Calculated properties

Within r2SCAN, against HSE06's band edges, the Cd_i defect in Cu2Al2TeS3 (C2) is found to have a depth of the donor charge transition level from the CBM of 1.15 eV and a depth ΔE of the deepest defect level from the closer of Ec and Ev of 1.15 eV. The Cu_i defect in ordered Zr0.5Ti0.5O2 (P2_12_12) was studied in r2SCAN, against HSE06's band edges, where its depth of the donor charge transition level from the CBM equals 0.44 eV and its depth ΔE of the deepest defect level from the closer of Ec and Ev equals 1.93 eV.